DFT results

When C9H8CuN4O3 (space group P-1) is calculated with r2SCAN+rVV10, the elastic constant (C24) is 14.8 GPa, the elastic constant (C25) is -1.1 GPa, the elastic constant (C26) is 1.5 GPa, the elastic constant (C34) is 14.0 GPa, the elastic constant (C35) is -4.8 GPa and the elastic constant (C36) is -2.0 GPa.